Computed values

* orthorhombic Sn2Au3Mg8 (No. 65), (110) surface, 7.6-Å-thick slab: DFT (r2SCAN) vacuum work function 3.72 eV
* Cu3Au-type SnNi3: DFT (PBEsol) DOS near E_F (about ±0.4 eV) 0.838 states/eV per atom
* rhombohedral Mn3C2 (No. 167), (0001) surface, 4.4-Å-thick slab: DFT (r2SCAN) vacuum work function 4.84 eV
* Zr2N2Se (P63/mmc), (10-11) surface, 12.2 Å film: HISS calculated lowest direct bandgap 2.161 eV
* cubic BiCu4In4Sb3 (No. 215): PET-OMat-S (machine-learned potential) enthalpy of formation 0.04 eV/atom
* ZnCN2 (I-42d), (110) surface, 6.2 Å film: hybrid DFT (HSE06) (remark: doubtful: the cells may differ in a second way, such as a distortion that only some of them made, so their differences needn't come from the stated change) electron affinity 2.19 eV
* orthorhombic Ga4Pt3PdLa3 (No. 44): DFT (PBEsol) DOS near E_F (about ±0.4 eV) 0.704 states/eV per atom, Hill shear modulus 24.78 GPa, isotropic Young's modulus in the Voigt–Reuss–Hill (VRH) scheme 68.76 GPa, Γ-point frequency of the computational cell's topmost phonon branch 224.4 1/cm, mixing enthalpy with respect to Immm La3Pd4Ga4 and Immm La3Pt4Ga4 -16.34 meV atom⁻¹, Poisson's ratio from the Hill-averaged bulk and shear moduli 0.388
* trigonal Zr3Hf3C2N4 (No. 156), V_{Zr}⁰ center (site 1 of 3), 36-atom simulation cell: DFT (r2SCAN) DOS near E_F (about ±0.4 eV) 0.237 states/eV per atom
* monoclinic Pd4Zr3Ge2Si2 (No. 12), Sb_{Si} center, sublattice concentration 1/6: DFT (r2SCAN) energy of substitution 1.10 eV
* cubic GaY3O (No. 221), Ga_{Y}⁰ center, 40-atom simulation cell: optB88-vdW DOS near E_F (about ±0.4 eV) 0.586 states/eV per atom
* orthorhombic CrHf2N3 (No. 71), (010) surface, 8.9-Å-thick slab: MACE-MPA-0 (machine-learned potential) surface energy γ 1.14 J/m²
* orthorhombic BiSc2SbO8 (No. 71): MACE-MPA-0 (machine-learned potential) Hill shear modulus 78.83 GPa, isotropic Young's modulus in the Voigt–Reuss–Hill (VRH) scheme 203.4 GPa, Γ-point frequency of the computational cell's topmost phonon branch 673.1 1/cm, mixing enthalpy with respect to Cmmm ScBiO4 and Cmmm ScSbO4 -3.713 meV atom⁻¹, Poisson's ratio from the Hill-averaged bulk and shear moduli 0.290, longitudinal acoustic velocity (polycrystalline average) 6.713 km/s
* orthorhombic Al3InAsSb3 (No. 38), V_{Al}⁰ center (next to 1 As and 3 Sb), 32-atom simulation cell, with respect to the elemental phases: PET-MAD-S 1.6 (machine-learned potential) ΔE_f 3.04 eV
* OsTaSb, (110) thin film, ≈13-Å-thick layer with the outermost Sb substituted by As, indices in the ordered crystal's lattice basis: DFT (r2SCAN) calculated energy gap 0.00 eV
* beta-Nb2C, (11-20) surface, 8.1-Å-thick slab: hybrid DFT (HSE06) DOS near E_F (about ±0.2 eV) 0.465 states/eV per atom
* tetragonal PdRb2Br4Cl2 (No. 139), (101) surface, 5.9-Å-thick slab: r2SCAN+rVV10 surface energy γ 0.17 J/m²